vdW-DF-C09 run on MnPd₅ (space group #65) finished: net magnetic moment μ = 0.81 μB per atom
N12 run on VTa₂Mo (space group #123) finished: frequency of the lowest Γ-point optical mode (negative values denote imaginary frequencies) = 91.41 cm⁻¹
r2SCAN run on ordered In₀.₅Al₀.₅Sb (space group #115), +1% equibiaxial strain in (001) finished: volume per atom = 32.5 A^3/atom
HSE06 run on K₂HOCl (space group #11), [001] axis strained by +2%, remaining dimensions unchanged finished: calculated min. direct gap = 5.437 eV